With DFT (PBEsol), we obtain for Rb3NbS2Te2 (Fmm2) a bulk modulus of 14 GPa.
With r2SCAN meta-GGA, we obtain for Sc4RhPt2Zn (R-3m) a density of states within about 0.2 eV of the Fermi level of 0.504 states/eV per atom.
With HISS, we obtain for a CaPdSeO6(11-20) slab (P312) (5.0 Å thick) an electron affinity of 5.45 eV.
Calculations on V substituting for Ti (site 1 of 3) in Ti4Ni2P3 (Amm2) (1 in 16) with r2SCAN meta-GGA yield a density of states within about 0.4 eV of the Fermi level of 0.556 states/eV per atom.